Task: estimate the r²SCAN result for an In atom (neighbours O at 2.04, 2.11, 2.13, 2.27 and 2.35 Å; nearest metal Zn at 2.83 Å; 4.79 Å from the defect) at an O vacancy (charge +1; the missing O was bonded to 2 Ga and 2 Zn; nearest metals Ga at 1.7 Å, Zn at 2.1 Å, Zn at 2.3 Å, Ga at 2.6 Å and Zn at 3.5 Å) in amorphous InGaZnO4 of low density (5.24 g/cm³) (remark: not checked against measurements; a learned potential made the glass; the structure isn't a minimum in HSE06; this method's Ga and In couplings were 30 to 70% too small in two measured radicals; the isotropic part lacks core polarization; this form is never the stable one in HSE06).
Answer: isotropic ¹¹⁵In HFCC 96.3 MHz, principal value of A(¹¹⁵In) with the smallest magnitude 94.9 MHz, ¹¹⁵In A-tensor principal value (middle by absolute value) 95.0 MHz and ¹¹⁵In hyperfine coupling tensor principal component (largest in magnitude) 99.0 MHz